formula & case & method & remark & ¹¹⁵In C_Q [MHz] & quadrupole asymmetry parameter η \\
\hline
a-InGaZnO$_{4}$ obtained at a quenching rate of 270 K ps⁻¹ & In atom (bonded to 5 O; 2.70 Å from the defect) at interstitial H (charge +1; as a hydroxyl; nearest metals Zn at 2.6 Å, Ga at 2.7 Å, In at 2.7 Å, Zn at 2.7 Å and Zn at 2.8 Å) & DFT (r2SCAN) & such values missed their lab check, which had only other elements; a learned potential made the glass & -316 & 0.12 \\